[rev-vdW-DF2//r²SCAN+rVV10] clean surface of amorphous HfO₂, reaction Hf* + 2 AlCl3(g) → [2 Al in Hf's place, with 2 Cl adsorbed]* + HfCl4(g) at a top Hf atom (originally bonded to 5 O), 1.19 nm² surface cell (remark: not checked against measurements; one patch of a glass that a learned potential made; the new atom lies far from the old one's site): reaction energy of the conversion = -3.52 eV
[ωB97M-V//r²SCAN+rVV10] bare beta-Ga₂O₃(010), reaction Ga* + SiF4(g) → [1 Si in Ga's place, with 1 F adsorbed]* + GaF3(g) at a top Ga atom (originally bonded to 3 O), 1.37 nm² surface cell (remark: not checked against measurements; the surface is metastable, as it has a lower form): reaction energy of the conversion = 0.15 eV